DFT results

Q: What does DFT (LDA) give for Al5Ta (space group Amm2)?
A: The average volume per atom is 15.8 Å3/atom.